Compound & Symmetry & Case & Functional & Result \\
\hline
Ta$_{4}$Ga$_{2}$N & Pbam & (100)-oriented surface, 10.8 Å slab & rev-vdW-DF2 & N(E) within ~0.2 eV of E$_{F}$ 0.631 states/eV per atom \\
Nb$_{6}$Mn$_{7}$ & R$\bar{3}$m & (10$\bar{1}$1)-oriented surface, 4.1 Å slab & r²SCAN & γ$_{surf}$ 2.99 J m-2 \\